First-principles data

r2SCAN meta-GGA predicts that Sr2AgSn5 [I4mm] has a dNN(Ag–Sn) of 2.84 angstrom, a distance between nearest tin atoms of 3.06 angstrom and a dNN(Sr–Sn) of 3.39 angstrom. r2SCAN meta-GGA gives BiGaCrO6 [P42nm] a dNN(Cr–O) of 1.90 angstrom, a dNN(Ga–O) of 1.97 angstrom and a dNN(Bi–O) of 2.08 angstrom. r2SCAN meta-GGA predicts that CaCoSn3 [I4mm] has a dNN(Co–Sn) of 2.40 angstrom and a dNN(Ca–Sn) of 3.33 angstrom. r2SCAN+rVV10 predicts that rhombohedral AtBa2P [R-3m, No. 166] has a dNN(Ba–P) of 3.20 angstrom and a dNN(Ba–At) of 3.75 angstrom. r2SCAN+rVV10 predicts that rhombohedral Rb3La3PaS8 (rubidium lanthanum protactinium sulfide) [R-3m, No. 166] has a dNN(Pa–S) of 2.75 angstrom, a dNN(La–S) of 2.89 angstrom and a dNN(Rb–S) of 3.37 angstrom. r2SCAN meta-GGA gives SrAuAl3 [I4mm] a dNN(Au–Al) of 2.58 angstrom and a dNN(Sr–Al) of 3.31 angstrom. r2SCAN meta-GGA gives Sr2Rh3Cu [R-3m] a dNN(Rh–Cu) of 2.70 angstrom and a dNN(Sr–Rh) of 3.17 angstrom. r2SCAN meta-GGA predicts that tetragonal La-Mg-Pd-Zn compound La2MgPd4Zn3 [P-4m2, No. 115] has a dNN(Pd–Zn) of 2.53 angstrom, a dNN(Mg–Pd) of 2.65 angstrom and a dNN(La–Zn) of 3.24 angstrom. r2SCAN+rVV10 gives trigonal KNdCdCl6 (potassium neodymium cadmium chloride) [P-31c, No. 163] a dNN(Cd–Cl) of 2.64 angstrom, a dNN(Nd–Cl) of 2.75 angstrom and a dNN(K–Cl) of 3.09 angstrom. r2SCAN meta-GGA gives monoclinic Sb7SiZr4 [Pm, No. 6] a dNN(Si–Sb) of 2.75 angstrom, a dNN(Zr–Si) of 2.84 angstrom, a distance between nearest antimony atoms of 2.91 angstrom and a dNN(Zr–Sb) of 2.93 angstrom. r2SCAN+rVV10 predicts that triclinic Br3FPu [P1, No. 1] has a dNN(Pu–F) of 2.01 angstrom and a dNN(Pu–Br) of 2.65 angstrom. r2SCAN+rVV10 gives orthorhombic AsNbSe3 [Pnma, No. 62] a dNN(As–Se) of 2.42 angstrom and a dNN(Nb–Se) of 2.59 angstrom. r2SCAN+rVV10 predicts that orthorhombic Rb5CmO4 [Pmmn, No. 59] has a minimum Cm–O interatomic distance of 2.21 angstrom and a dNN(Rb–O) of 2.78 angstrom. r2SCAN+rVV10 predicts that C10H16N6O4S [P-1] has a dNN(H–O) of 0.97 angstrom, a dNN(H–N) of 1.01 angstrom, a dNN(C–H) of 1.08 angstrom, a dNN(C–N) of 1.32 angstrom, a distance between nearest carbon atoms of 1.39 angstrom and a dNN(O–S) of 1.46 angstrom. r2SCAN meta-GGA gives trigonal CuF6GeLi [P-31c, No. 163] a dNN(Ge–F) of 1.81 angstrom, a dNN(Li–F) of 2.01 angstrom and a dNN(Cu–F) of 2.24 angstrom. r2SCAN meta-GGA gives rhombohedral Cs3AlF6 (cesium aluminum fluoride) [R-3, No. 148] a dNN(Al–F) of 1.82 angstrom and a dNN(Cs–F) of 2.83 angstrom. r2SCAN meta-GGA gives monoclinic Ba2GaSi (barium gallium silicide) [P21/m, No. 11] a dNN(Ga–Si) of 2.60 angstrom and a dNN(Ba–Si) of 3.44 angstrom. r2SCAN meta-GGA predicts that orthorhombic CrO4Pb has a dNN(Cr–O) of 1.62 angstrom and a dNN(Pb–O) of 2.46 angstrom. r2SCAN meta-GGA gives tetragonal V-W-Mn compound V4WMn5 [P4/mmm, No. 123] a dNN(V–Mn) of 2.55 angstrom and a dNN(W–Mn) of 2.64 angstrom. r2SCAN meta-GGA predicts that orthorhombic TiCrSi2 (titanium chromium silicide) [Pbam, No. 55] has a dNN(Cr–Si) of 2.32 angstrom, a distance between nearest chromium atoms of 2.42 angstrom and a dNN(Ti–Si) of 2.59 angstrom. r2SCAN meta-GGA gives orthorhombic Na4Zn2SnGe (sodium zinc tin germanide) [Amm2, No. 38] a dNN(Zn–Ge) of 2.41 angstrom, a dNN(Zn–Sn) of 2.59 angstrom, a dNN(Na–Ge) of 3.18 angstrom and a distance between nearest sodium atoms of 3.21 angstrom. r2SCAN meta-GGA predicts that monoclinic Ca-Ag-Au compound Ca2Ag2Au [C2/m, No. 12] has a distance between nearest silver atoms of 2.79 angstrom, a dNN(Ag–Au) of 2.79 angstrom, a dNN(Ca–Ag) of 3.05 angstrom and a dNN(Ca–Au) of 3.09 angstrom. r2SCAN meta-GGA predicts that orthorhombic AsCaNNi2 [Cmcm, No. 63] has a dNN(Ni–N) of 1.81 angstrom, a dNN(Ni–As) of 2.36 angstrom and a dNN(Ca–N) of 2.51 angstrom. r2SCAN meta-GGA gives orthorhombic Pd-Pt compound Pd3Pt [Cmmm, No. 65] a distance between nearest palladium atoms of 2.76 angstrom and a distance between nearest platinum atoms of 2.76 angstrom.